Calculated properties

monoclinic ZrO2 (P21/c), F on O's site next to La on Zr's site, charge +1, spin 1/2, on the O site with 3 Zr at a mean 2.09 Å, about C1 symmetry, nucleus: O with 1 O at 2.10 Å and 4 Zr at 2.22 to 2.47 Å, 2.1 Å from the atom with the most spin / HSE (remark: a lower, rearranged state exists) / isotropic ¹⁷O hyperfine coupling a: -72.1 MHz / axial ¹⁷O hyperfine coupling b (A∥ = a + 2b): -74.3 MHz / quadrupole coupling eQVzz/h of ¹⁷O: -7.29 MHz / field-gradient asymmetry η: 0.03 / net spin on the atom (in its Voronoi cell): 0.460 electrons / net s spin on the atom (in its PAW sphere): 0.012 electrons
monoclinic HfO2 (P21/c), In on Hf's site next to N on O's site, charge +1, spin 1/2, on the O site with 3 Hf at a mean 2.08 Å, about C1 symmetry, nucleus: O with 3 Hf at 2.05 to 2.11 Å, 2.7 Å from the atom with the most spin / r²SCAN on HSE06 geometries (remark: in a test radical the isotropic part was over 25% off the all-electron value) / isotropic ¹⁷O hyperfine coupling a: -11.1 MHz / axial ¹⁷O hyperfine coupling b (A∥ = a + 2b): -5.70 MHz